| Formula | Symmetry | Theory | Result |
|---|---|---|---|
| NaTlSnBr6 | P-31c | r2SCAN+rVV10 | hole mass (in the ab plane) 1.8 m_e; hole mass (along c) 0.74 m_e |
| LaBS₃ | #33 | DFT (r2SCAN) | hole mass (along c) 2.0 m_e; hole mass (along b) 5.0 m_e; hole mass (along a) 5.2 m_e |
| Ca2MnWN4 | Pmn21 | DFT (r2SCAN) | hole mass (along a) 5.5 m_e; hole mass (along c) 13 m_e; hole mass (along b) 21 m_e |
| Rb₃LaPm₂S₆ | #12 | r2SCAN+rVV10 | hole mass (along a) 0.79 m_e; hole mass (along b) 0.79 m_e; hole mass (normal to the ab plane) 4.0 m_e |
| perovskite sodium magnesium hydride | - | DFT (r2SCAN) | hole mass (along a) 1.1 m_e; hole mass (along c) 1.2 m_e; hole mass (along b) 1.9 m_e |
| RbLi2AgBr4 | I-42m | r2SCAN+rVV10 | hole mass (in the ab plane) 8.9 m_e; hole mass (along c) 6.7 m_e |
| Sc(OH)I₂·5H₂O | #2 | r2SCAN+rVV10 | hole mass (at 9° from [1−1−1]) 7.1 m_e; hole mass (at 17° from a) 18 m_e |
| Ti₁₅VO₂₄ | #1 | r2SCAN+U | hole mass (along a) 12 m_e |